Within r²SCAN, hexagonal NdZnGe (#194) is found to have a shear modulus of 57 GPa and a Young's modulus of 139 GPa.

orthorhombic SrGa₂B₂O₇ (#63) was studied in r²SCAN, where its shear modulus equals 39 GPa and its Young's modulus equals 103 GPa.

Within r²SCAN, monoclinic Ni₇Pt₅ (#3) is found to have a shear modulus of 85 GPa and a Young's modulus of 226 GPa.

Within GGA-PBEsol, monoclinic La₃AgSn₃ (#12) is found to have a shear modulus of 34 GPa and a Young's modulus of 86 GPa.

monoclinic Ta₄In (#12) was studied in r²SCAN, where its shear modulus equals 61 GPa and its Young's modulus equals 163 GPa.

tetragonal Lu₂Re₃Si₅ (#128) was studied in r²SCAN, where its shear modulus equals 94 GPa and its Young's modulus equals 240 GPa.

Within r²SCAN, orthorhombic Ti₂ZnN (#63) is found to have a shear modulus of 111 GPa and a Young's modulus of 273 GPa.

Zr2CSe MAX phase (P63/mmc) was studied in r2SCAN+rVV10, where its shear modulus equals 113 GPa and its Young's modulus equals 276 GPa.

Within r²SCAN, rhombohedral Nb₅W₃ (#166) is found to have a shear modulus of 59 GPa and a Young's modulus of 163 GPa.

Cu4Hg8PtGa3S16 (I-4) was studied in r²SCAN, where its shear modulus equals 23 GPa and its Young's modulus equals 61 GPa.

TiReB (Cmcm) was studied in r²SCAN, where its shear modulus equals 198 GPa and its Young's modulus equals 483 GPa.

orthorhombic Y₂CdTe (#63) was studied in r²SCAN, where its shear modulus equals 32 GPa and its Young's modulus equals 81 GPa.

Within r²SCAN, CuAu-ordered InAlAs2 (P-4m2) is found to have a shear modulus of 36 GPa and a Young's modulus of 91 GPa.

Within r²SCAN, monoclinic Sr₅Zn₆As₈ (#12) is found to have a shear modulus of 38 GPa and a Young's modulus of 92 GPa.

Within r²SCAN, orthorhombic Zr₅Al₆ (#65) is found to have a shear modulus of 78 GPa and a Young's modulus of 191 GPa.

Within r²SCAN, ZnTa2O6 (Pbcn) is found to have a shear modulus of 71 GPa and a Young's modulus of 189 GPa.

Within r2SCAN+rVV10, tetragonal AgMg₂AlTe₄ (#121) is found to have a shear modulus of 14 GPa and a Young's modulus of 39 GPa.

monoclinic HgCd₂O₃ (#12) was studied in r²SCAN, where its shear modulus equals 20 GPa and its Young's modulus equals 55 GPa.

Within r²SCAN, La2Pt6Al (P-3m1) is found to have a shear modulus of 47 GPa and a Young's modulus of 128 GPa.

tetragonal Fe₂Co₃ (#139) was studied in r²SCAN, where its shear modulus equals 121 GPa and its Young's modulus equals 303 GPa.

Within r²SCAN, Eu3SnO (Pm-3m) is found to have a shear modulus of 41 GPa and a Young's modulus of 98 GPa.

Within r²SCAN, monoclinic K₆Ti₂O₇ (#14) is found to have a shear modulus of 18 GPa and a Young's modulus of 47 GPa.

Within r2SCAN+rVV10, Dy4Te3S4 (C2/m) is found to have a shear modulus of 29 GPa and a Young's modulus of 74 GPa.

1T-chromium ditelluride was studied in r2SCAN+U+rVV10, where its shear modulus equals 13 GPa and its Young's modulus equals 36 GPa.

Within r²SCAN, orthorhombic BaCaSi (#62) is found to have a shear modulus of 20 GPa and a Young's modulus of 51 GPa.

Within r²SCAN, orthorhombic Li₅Hg₆Ga (#65) is found to have a shear modulus of 15 GPa and a Young's modulus of 40 GPa.

triclinic Sr₄Ca₃CdCo₄(PO₄)₈ (#1) was studied in r2SCAN+U, where its shear modulus equals 40 GPa and its Young's modulus equals 103 GPa.

Th7Os3 (P63mc) was studied in r²SCAN, where its shear modulus equals 27 GPa and its Young's modulus equals 73 GPa.

Tl2Cu2SnS4 (Fmm2) was studied in r2SCAN+rVV10, where its shear modulus equals 19 GPa and its Young's modulus equals 49 GPa.

Within r2SCAN+rVV10, KLuZnTe3 (Cmcm) is found to have a shear modulus of 13 GPa and a Young's modulus of 33 GPa.

Within r²SCAN, orthorhombic Nb₃GeC (#63) is found to have a shear modulus of 111 GPa and a Young's modulus of 285 GPa.

Within r²SCAN, tetragonal FeIr₃ (#139) is found to have a shear modulus of 168 GPa and a Young's modulus of 426 GPa.